ClHNPr (space group P63mc) by BSE on r2SCAN => X-ray linear dichroism (XLD) at the nitrogen K edge 2.30 Mb, E_CBM − E_peak for the first N K-edge XANES peak (BSE) 1.2 eV
Sr5Ti2N6 (space group C2/c) by BSE on r2SCAN => X-ray linear dichroism (XLD) at the nitrogen K edge 1.37 Mb, E_CBM − E_peak for the first N K-edge XANES peak (BSE) -1.2 eV
AgCsN2O6 (space group C2/m) by BSE on r2SCAN => X-ray linear dichroism (XLD) at the nitrogen K edge 21.32 Mb, E_CBM − E_peak for the first N K-edge XANES peak (BSE) 6.1 eV
SrMg2N2 (space group P-3m1) by BSE on r2SCAN => X-ray linear dichroism (XLD) at the nitrogen K edge 1.64 Mb, E_CBM − E_peak for the first N K-edge XANES peak (BSE) -0.8 eV
chalcopyrite-type CuN2P by BSE on r2SCAN => X-ray linear dichroism (XLD) at the nitrogen K edge 0.71 Mb, E_CBM − E_peak for the first N K-edge XANES peak (BSE) -1.1 eV
In2AlN3 (indium aluminum nitride) (space group Cmc21) by BSE on r2SCAN => X-ray linear dichroism (XLD) at the nitrogen K edge 1.00 Mb, E_CBM − E_peak for the first N K-edge XANES peak (BSE) -2.8 eV
BaHf4N6 (barium hafnium nitride) (space group Cmcm) by BSE on r2SCAN => X-ray linear dichroism (XLD) at the nitrogen K edge 0.56 Mb, E_CBM − E_peak for the first N K-edge XANES peak (BSE) -2.5 eV
Ga2MgN4Si (space group I-42m) by BSE on r2SCAN => X-ray linear dichroism (XLD) at the nitrogen K edge 0.64 Mb, E_CBM − E_peak for the first N K-edge XANES peak (BSE) -1.1 eV
BaWN3 (barium tungsten nitride) (space group P21/c) by BSE on r2SCAN => X-ray linear dichroism (XLD) at the nitrogen K edge 2.18 Mb, E_CBM − E_peak for the first N K-edge XANES peak (BSE) 0.0 eV
nitrosyl chloride (space group P21/c) by BSE on r2SCAN => X-ray linear dichroism (XLD) at the nitrogen K edge 13.86 Mb, E_CBM − E_peak for the first N K-edge XANES peak (BSE) 4.6 eV
tungsten nitride trichloride (space group P-1) by BSE on r2SCAN => X-ray linear dichroism (XLD) at the nitrogen K edge 9.54 Mb, E_CBM − E_peak for the first N K-edge XANES peak (BSE) 1.4 eV
strontium nitride chloride (space group R-3m) by BSE on r2SCAN => X-ray linear dichroism (XLD) at the nitrogen K edge 1.79 Mb, E_CBM − E_peak for the first N K-edge XANES peak (BSE) -1.0 eV
cesium nitrate (space group Pmmn) by BSE on r2SCAN => X-ray linear dichroism (XLD) at the nitrogen K edge 21.18 Mb, E_CBM − E_peak for the first N K-edge XANES peak (BSE) 6.7 eV
CdN2Si (space group Pna21) by BSE on r2SCAN => X-ray linear dichroism (XLD) at the nitrogen K edge 1.50 Mb, E_CBM − E_peak for the first N K-edge XANES peak (BSE) -1.4 eV
Ca4HfN4 (calcium hafnium nitride) (space group P-1) by BSE on r2SCAN => X-ray linear dichroism (XLD) at the nitrogen K edge 1.34 Mb, E_CBM − E_peak for the first N K-edge XANES peak (BSE) -2.7 eV
(N2Se2S)(CF3SO3) (space group P21/c) by BSE on r2SCAN => X-ray linear dichroism (XLD) at the nitrogen K edge 10.85 Mb, E_CBM − E_peak for the first N K-edge XANES peak (BSE) 2.8 eV